According to DFT (PBEsol), PbSr₃NaB₃N₆ (R3̄m) has a formation energy from the elements of -0.86 eV/atom.
At the RPA@r2SCAN level, ordered FeSi₁.₇₅Ge₀.₂₅ (Imm2) shows a formation energy from the elements of 0.00 eV/atom.
According to vdW-DF-cx, ordered Cd₀.₇₅Zn₀.₂₅S₀.₂₅Se₀.₇₅ (Amm2) (remark: doubtful: it includes the strain energy of another functional's geometry) has a formation energy from the elements of -0.56 eV/atom.
According to MACE-MPA-0 (machine-learned potential), Nb₆ON₅ (I4/mmm) has a formation energy from the elements of -0.91 eV/atom.